A surface Mo atom (bonded to 10 Mo, and to 2 Si of the adsorbate; 0.2 Å above the adsorbate-free surface's top heavy atom) beside the adsorbed product of the step Si2H6 → SiH3* + SiH3* on clean Mo(110) (coverage 0.89 per nm²) was studied in PBEsol ΔSCF on r²SCAN+rVV10 geometries (remark: its lab check passed, but had no case like this; the product may have lower forms), where its Mo 3d5/2 core-level binding energy relative to E<sub>F</sub> (calibrated against one experimental peak) equals 227.70 eV and its Mo 3d5/2 binding energy shift relative to the substrate peak equals -0.20 eV.